Calculated properties

revPBE gives La₂ZnGe₃Si₃ (Amm2) a ΔE_f of -0.33 eV atom⁻¹.

GGA-PBE gives ScYO3 (R-3c) (at 2.5 GPa) a (V − V_0)/V_0 of -2.149 %.

DFT-LDA gives TaCu (P-6m2) (remark: without LO-TO splitting) a highest phonon wavenumber at q = 0 (without LO–TO splitting) of 221 cm^-1.

PBE+D3 predicts that trigonal Te (P3121) (+2.4% biaxial strain in the (0001) plane, other dimensions held) has a lowest ω_opt(Γ) (< 0 if imaginary) of 79.52 cm^-1.

LAK predicts that BaPbV2Se6 (P-6m2) (at 6 GPa) has an electronic density of states near the Fermi level (within about 0.2 eV) of 0.529 states/eV per atom, an electron spin polarization in an energy window around E_F of 86.97 % and a maximum spin magnetic moment on a single atom of 1.567 μ_B.

GGA-PBE predicts that BiTaO4 (I41/a) (remark: doubtful: it includes the strain energy of another functional's geometry) has a relative energy E_rel (reference: Cmmm structure) of -99.36 meV/atom.

rSCAN predicts that Mg5Zn2Se7 (Immm) (remark: doubtful: it includes the strain energy of another functional's geometry) has a ΔE_f of -1.18 eV atom⁻¹.

DFT-LDA predicts that GaAl₂BP₄ (Cm) (remark: doubtful: it includes the strain energy of another functional's geometry) has a ΔE_f of -0.34 eV atom⁻¹.